gas-phase dissociative ionization e⁻ + Co(MeCp)(CO)2 → Co(CO)2⁺ + MeCp + 2 e⁻ by ωB97M-V//ωB97X-D3(BJ) (remark: not checked against measurements) → thermochemical onset at 0 K 9.96 eV
low-density a-InGaZnO$_4$ (ρ = 4.75 g/cm³), Ga atom (neighbours O at 1.81, 1.82 and 1.84 Å; nearest metal In at 3.03 Å; 2.0 Å from the defect) at an O vacancy (charge +1; the missing O was bonded to 2 In and 1 Ga; nearest metals In at 1.8 Å, Ga at 2.0 Å, Zn at 3.0 Å, In at 3.1 Å and Ga at 3.4 Å) by LAK on r2SCAN geometries (remark: not checked against measurements; a learned potential made the glass; the isotropic part lacks core polarization; this form is never the stable one in HSE06) → Fermi contact term of the ⁶⁹Ga nucleus 724 MHz, ⁶⁹Ga hyperfine tensor principal component with the smallest absolute value 668 MHz, principal ⁶⁹Ga hyperfine coupling constant of intermediate magnitude 669 MHz, ⁶⁹Ga hyperfine tensor eigenvalue of greatest magnitude 835 MHz
wurtzite AlN (space group P6$_3$mc), C–Ti complex (C$_\text{N}$–Ti$_\text{Al}$), in its lowest form at each charge by DD-r2SCAN (remark: not checked against measurements) → Ω$_{rel}$ for q = -1 with E$_F$ at the valence-band maximum 9.0 Å³, V$_{rel}$ (q = -1, E$_F$ = CBM) 2.0 Å³, biaxial strain coefficient of the formation energy ((001) plane, tensile strain positive) in charge state -1, Fermi energy at the valence-band maximum -336 meV/%, dE_f/dε for uniaxial stress ∥ [100] (ε > 0 in tension, q = -1, E$_F$ = E$_{VBM}$, min. over orientations) -136 meV/%, upper limit over orientations of the formation energy vs. tensile strain slope, uniaxial stress along [100], charge -1, Fermi energy at the valence band edge -111 meV/%
α-Al$_2$O$_3$, H$_\text{i}$ diffusion, path: the lowest for long-range travel, charge +1 by HSE06 (remark: not checked against measurements) → lowest principal value of the elastic dipole difference, saddle point minus orientation-averaged ground state (positive = expansive) -3.9 eV, second-largest eigenvalue of the migration dipole tensor P$_{sad}$ − ⟨P$_{gs}$⟩, ground state averaged over its orientations, positive sign for dilation -1.6 eV, largest principal value of the saddle-point elastic dipole tensor relative to the orientationally averaged ground-state dipole tensor (positive for lattice expansion) 7.8 eV
(111)-oriented Si surface capped with H atoms, reaction SiHCl(g) + H* → SiH2Cl* (insertion in a surface bond) at a surface Si atom, 1.15 nm² cell by r2SCAN+rVV10 (remark: not checked against measurements) → energy barrier relative to the adsorbed reactants 0.01 eV, ΔE‡ relative to separated reactants -0.76 eV, E$_a$,rev 1.80 eV
H$_i$• bound to lattice nitrogen at the (10$\bar{1}$0) 180° domain boundary of wurtzite GaN, the zigzag inversion boundary IDB*, charge +1, one defect per 99 Å² of wall by HSE06 on r2SCAN+rVV10 geometries (remark: not checked against measurements; uncorrected for its images' field, which can attract the wall) → energy of attraction between the defect and the domain wall (negative if they repel) 0.552 eV, defect energy offset between the two domains, magnitude 0.000 eV
reaction Ir(MeCp)(chd)* + O* → Ir(cyclo[C(CH2)CHCHCHCH])(chd)* + OH* on Ir(111) precovered with 5.0 O per nm², 1.61 nm² cell, chd: 1,3-cyclohexadiene by optB88-vdW//rev-vdW-DF2 (remark: the same calculation in rev-vdW-DF2 missed its lab check on clean surfaces' barriers) → energy barrier measured from the isolated adsorbed reactants 1.35 eV
magnesium- and hafnium-codoped wurtzite GaN, with 16.7% and 16.7% of cation sites occupied, respectively, stress-free, one quasi-random Ga32Mg8Hf8N48 cell, single domain by HSE06 (remark: not checked against measurements) → piezoelectric stress constant e33 1.63 C/m², piezoelectric stress constant e31 -0.49 C/m², piezoelectric stress constant e15 -0.26 C/m², e31,f piezoelectric coefficient of a substrate-clamped film -1.20 C/m²
gas-phase reaction [Ag(OtBu)]2 → 2 Ag(OtBu) by a collision-limit estimate on ωB97M-V//PBE0-D3(BJ) (remark: not checked against measurements) → upper bound on log10(k∞/s⁻¹) at 200 °C -2.0, upper bound on log10(k∞/s⁻¹) at 300 °C 1.7, upper bound on log10(k∞/s⁻¹) at 400 °C 4.4
clean (10$\bar{1}$0)-oriented β-Si$_3$N$_4$ surface, etch step *NH + HF(g) → F (on 1 Si) + *NH-H (HF splitting its H-F bond; once the site has reacted with 1 HF), 1.32 nm² cell by HSE06-D3(BJ)//r2SCAN+rVV10 (remark: the surface is metastable, as it has a lower form) → computed pre-reaction bandgap of the thin slab with surface states 2.67 eV, highest occupied level of the slab relative to the vacuum level before reaction -5.67 eV, E$_{LUMO}$ − E$_{vac}$ of the slab before reaction -3.00 eV, computed thin-slab energy gap at the reaction saddle point, taking surface states into account 2.64 eV, computed post-reaction thin-slab bandgap (products adsorbed, surface states included) 2.77 eV
hafnium zirconium oxide HfZrO$_4$ (space group P$\bar{1}$), Cu atom occupying a Hf lattice site (Cu$_\text{Hf}$), an ordered alloy by HSE06 → distance between Cu and its nearest neighbor O in the -2 charge state 1.90 angstrom, distance of the Cu atom from the lattice site, charge -2 0.68 angstrom, distance between Cu and its nearest neighbor O in the -3 charge state 1.93 angstrom, distance of the Cu atom from the lattice site, charge -3 0.89 angstrom
Al-doped rutile TiO$_2$ with 2 Al replacing Ti and 1 O vacancy per 8 formula units, lowest arrangement found, (110) film at +1% biaxial strain, space group Cm, the ideal rutile cell's axes a ≤ b, single domain at 0 K and fixed strain by LDA (remark: the same calculation in r2SCAN+rVV10 missed its lab check; the cell is polar, so this may be a frozen ferroelectric's response; r2SCAN+rVV10 missed a lab check of how strain shifts anatase's soft mode; undoped rutile TiO2 comes out much too soft) → out-of-plane ΔP at 1 MV/cm (softer polarity) 4.50 μC cm⁻², volumetric energy storage density (ESD) at 1 MV/cm across the film thickness in the softer bias polarity 2.46 J/cm³
periclase (MgO), F–N complex (F$_\text{O}$–N$_\text{O}$), in its lowest form at each charge by HSE06 (remark: not checked against measurements) → (0/+) thermodynamic transition level above the valence band edge 1.99 eV, pressure derivative of the (+1/0) level position above the valence-band maximum 2 meV/GPa, pressure coefficient of the depth of the (+1/0) charge transition level below the conduction band edge 63 meV/GPa
rutile SnO$_2$, Ga at an interstitial site (Ga$_\text{i}$), in the lowest form on its migration path by r2SCAN (remark: not checked against measurements) → lowest principal elastic dipole moment at charge +3 and E$_F$ = E$_v$ (positive sign: defect expands the lattice) 6.5 eV, intermediate principal component of the defect elastic dipole in charge state +3, Fermi energy at the valence-band maximum, positive for a defect that expands the host 9.8 eV, maximum principal elastic dipole, charge +3, E$_F$ − E$_{VBM}$ = 0 (positive for expansion) 17.8 eV
hydroxylated α-cristobalite SiO$_2$(101) with 4.9 single silanols per nm², etch step (*NH)2(*O)SiF + HCl(g) → (*NH)(*O)SiClF···*NH2 (HCl adding across the Si-N back bond; NH in place of two of the site's O neighbours), 1.63 nm² cell by ωB97M-V//r2SCAN+rVV10 with a CCSD(T) cluster correction (remark: not checked against measurements) → E$_{ads}$ before reaction (negative = bound) -0.26 eV, ΔE$_{rxn}$ (separated reactants → product) 0.10 eV
gaseous tBuCl, name: tert-butyl chloride by ωB97X-D3(BJ) → sum of Hirshfeld atomic charges within each CH$_3$ group 0.02 e, Hirshfeld charge on the C atom not bonded to H 0.03 e, net Hirshfeld charge on the Cl atom -0.10 e
bare Ru(0001), reaction C6H13S* → C6H13* + S* at a full inhibitor layer of hexanethiol (bound by HexSH → C6H13S* + ½ H2; 5.7 per nm²), 1.57 nm² cell by transition-state theory on optB88-vdW//r2SCAN+rVV10 (remark: r2SCAN+rVV10 missed its lab check on layers' densities and losses; the products may lie far above their lowest places) → log10(k_−1/s⁻¹) for the reverse step at 250 °C 10.0
m-ZrO$_2$, H at an interstitial site (H$_\text{i}$), net spin 1 μB at charge 0 and 0 μB at charge -1, in a metastable form at charge -1 by HISS + one-dimensional multiphonon theory with HSE06 coupling (remark: one charge is never the lowest (negative U); a lower electronic state was found; near or past the s-wave limit, so it only shows fast capture; such values missed their lab check badly, and real capture can be far faster) → σ$_n$ (direct multiphonon, 300 K, q = 0) 5.6e-16 cm²
vanadium on Mo's site in free-standing monolayer 2H-MoSe2 by dielectric-dependent range-separated hybrid r2SCAN → thermodynamically stable charge state with the Fermi level at mid-gap -1 e, highest stable charge state 1 e, stable charge state, min. -1 e
gas-phase DEA pathway of CF$_3$CH$_2$I with CF$_3$⁻ as the ionic fragment and CH$_2$I as the neutral fragment, parent molecule: 1,1,1-trifluoro-2-iodoethane by ωB97M-V//ωB97X-D3(BJ) (remark: not checked against measurements) → thermochemical onset at 0 K 2.34 eV
neutral Ti atom interacting with a neutral Lu atom in vacuum, lowest electronic state found, head-on collision, by centre-of-mass energy by scalar-relativistic CCSD(T) (remark: not checked against measurements) → closest-approach distance at 10 eV 1.560 angstrom, closest-approach distance at 30 eV 1.324 angstrom
gas-phase dissociative ionization e⁻ + Hf(MeCp)Me → Hf(MeCp)⁺ + CH3 + 2 e⁻ by ωB97M-V//ωB97X-D3(BJ) (remark: not checked against measurements; spin-contaminated; a ground state's spin is unsure) → thermochemical onset at 0 K 9.00 eV
intermediate minimum on the potential energy surface for the gas-phase ligand exchange MoO$_2$Cl$_2$ + AlI$_3$ → MoO$_2$ClI + AlClI$_2$, singlet, with both the old and the new bonds by ωB97X-D3(BJ) → Al–Cl distance (bond formed in the reaction) 2.20 angstrom, Mayer bond order of the new Al–Cl bond made by the reaction 0.80
gas-phase dissociation ZnMe(NHtBu) → ZnMe + NHtBu by PBE0-D3(BJ)//ωB97X-D3(BJ) (remark: not checked against measurements) → dissociation energy at 0 K 3.21 eV